First-principles data

* the gas-phase dissociation C2HF5 → CHF2CF2 + F, parent molecule: pentafluoroethane: r2SCAN-D4//ωB97X-D3(BJ) (remark: not checked against measurements) bond dissociation energy at 0 K 5.23 eV
* the gas-phase dissociation PHBr2 → PBr2 + H: B2GP-PLYP-D3(BJ)//ωB97X-D3(BJ) (remark: not checked against measurements) bond dissociation energy at 0 K 2.94 eV
* gas-phase dissociation Ta(NEt)I3 → Ta(NEt)I2 + I: r2SCAN-D4//ωB97X-D3(BJ) (remark: not checked against measurements) bond dissociation energy at 0 K 3.50 eV
* the gas-phase dissociation CHClBr2 → CHBr2 + Cl: CCSD(T)//ωB97X-D3(BJ) (remark: not checked against measurements) bond dissociation energy at 0 K 3.15 eV
* removal of one chlorine atom from an isolated CF₂Cl molecule to leave CF₂: CCSD(T)//ωB97X-D3(BJ) (remark: not checked against measurements) bond dissociation energy at 0 K 1.98 eV
* gas-phase dissociation Pd(hfac)2 → Pd(hfac) + hfac, hfac: hexafluoroacetylacetonato: B2GP-PLYP-D3(BJ)//ωB97X-D3(BJ) (remark: not checked against measurements) bond dissociation energy at 0 K 3.67 eV
* the gas-phase dissociation NCl3 → NCl2 + Cl: CCSD(T)//ωB97X-D3(BJ) (remark: not checked against measurements) bond dissociation energy at 0 K 1.45 eV
* gas-phase dissociation CoCp → Co + Cp: CCSD(T)//ωB97X-D3(BJ) (remark: not checked against measurements) bond dissociation energy at 0 K 3.48 eV
* gas-phase dissociation ZnCl2(SMe2) → ZnCl2 + Me2S: ωB97M-V//ωB97X-D3(BJ) (remark: not checked against measurements) bond dissociation energy at 0 K 0.75 eV
* removal of one chlorine atom from an isolated HfCl₄(NH₃) molecule to leave HfCl₃(NH₃): PBE0-D3(BJ)//ωB97X-D3(BJ) (remark: not checked against measurements) bond dissociation energy at 0 K 5.12 eV
* Sc + NH₂ dissociation channel of the isolated Sc(NH₂) molecule: ωB97M-V//ωB97X-D3(BJ) (remark: not checked against measurements) bond dissociation energy at 0 K 3.58 eV
* removal of one fluorine atom from an isolated GeF₄(PH₃) molecule to leave GeF₃(PH₃): PBE0-D3(BJ)//ωB97X-D3(BJ) (remark: not checked against measurements) bond dissociation energy at 0 K 4.88 eV
* gas-phase dissociation BH3(thf) → BH3 + THF, thf: tetrahydrofuran: ωB97M-V//ωB97X-D3(BJ) (remark: not checked against measurements) bond dissociation energy at 0 K 0.86 eV
* removal of one fluorine atom from an isolated TaF₂(OH) molecule to leave TaF(OH): B2GP-PLYP-D3(BJ)//ωB97X-D3(BJ) (remark: not checked against measurements; a ground state's spin is unsure) bond dissociation energy at 0 K 6.68 eV
* gas-phase dissociation Si(OMe)3 → Si(OMe)2 + OCH3: r2SCAN-D4//ωB97X-D3(BJ) (remark: not checked against measurements) bond dissociation energy at 0 K 2.88 eV
* the gas-phase dissociation HfCl2(NH3) → HfCl(NH3) + Cl: ωB97M-V//ωB97X-D3(BJ) (remark: not checked against measurements; spin-contaminated) bond dissociation energy at 0 K 4.96 eV
* reaction NbBr(g) → Nb(g) + Br(g): r2SCAN-D4//ωB97X-D3(BJ) (remark: not checked against measurements; includes a large, rough spin-orbit shift) bond dissociation energy at 0 K 3.91 eV
* the gas-phase dissociation MgF → Mg + F: B2GP-PLYP-D3(BJ)//ωB97X-D3(BJ) (remark: not checked against measurements) bond dissociation energy at 0 K 4.50 eV
* gas-phase In(OH)₂ fragmentation yielding In(OH) and OH: ωB97M-V//ωB97X-D3(BJ) (remark: not checked against measurements) bond dissociation energy at 0 K 1.72 eV
* removal of one fluorine atom from an isolated HfF(OH)₂ molecule to leave Hf(OH)₂: r2SCAN-D4//ωB97X-D3(BJ) (remark: not checked against measurements) bond dissociation energy at 0 K 7.19 eV
* gas-phase dissociation GaMe(OSiMe3) → GaMe + OSiMe3: ωB97M-V//ωB97X-D3(BJ) (remark: not checked against measurements) bond dissociation energy at 0 K 3.01 eV
* the gas-phase dissociation FCN → CF + N, parent molecule: cyanogen fluoride: CCSD(T)//ωB97X-D3(BJ) (remark: not checked against measurements) bond dissociation energy at 0 K 7.14 eV
* gas-phase Ni(CO)(N₂) fragmentation yielding Ni(CO) and N₂: r2SCAN-D4//ωB97X-D3(BJ) (remark: not checked against measurements) bond dissociation energy at 0 K 1.46 eV
* removal of one oxygen atom from an isolated SOF₃ molecule to leave SF₃: r2SCAN-D4//ωB97X-D3(BJ) (remark: not checked against measurements) bond dissociation energy at 0 K 4.22 eV
* removal of one fluorine atom from an isolated AlFI₂ molecule to leave AlI₂: PBE0-D3(BJ)//ωB97X-D3(BJ) (remark: not checked against measurements) bond dissociation energy at 0 K 6.17 eV
* the gas-phase dissociation GaH2(OSiMe3) → GaH(OSiMe3) + H: r2SCAN-D4//ωB97X-D3(BJ) (remark: not checked against measurements) bond dissociation energy at 0 K 3.20 eV
* the gas-phase dissociation PO(OMe) → PO + OCH3: r2SCAN-D4//ωB97X-D3(BJ) (remark: not checked against measurements) bond dissociation energy at 0 K 4.11 eV
* gas-phase MoCl(CO)₃ fragmentation yielding MoCl(CO)₂ and CO: CCSD(T)//ωB97X-D3(BJ) (remark: not checked against measurements; a ground state's spin is unsure) bond dissociation energy at 0 K 1.85 eV
* gas-phase Si(SiH₃)F₃ fragmentation yielding SiF₃ and SiH₃: PBE0-D3(BJ)//ωB97X-D3(BJ) (remark: not checked against measurements) bond dissociation energy at 0 K 3.42 eV
* removal of one fluorine atom from an isolated ZnHF molecule to leave ZnH: PBE0-D3(BJ)//ωB97X-D3(BJ) (remark: not checked against measurements) bond dissociation energy at 0 K 5.30 eV
* removal of one chlorine atom from an isolated Y(SiH₃)Cl₂ molecule to leave Y(SiH₃)Cl: B2GP-PLYP-D3(BJ)//ωB97X-D3(BJ) (remark: not checked against measurements) bond dissociation energy at 0 K 5.30 eV
* scission of a free Mn₂(CO)₁₀ molecule yielding two separate Mn(CO)₅ fragments: B2GP-PLYP-D3(BJ)//ωB97X-D3(BJ) (remark: not checked against measurements) bond dissociation energy at 0 K 2.05 eV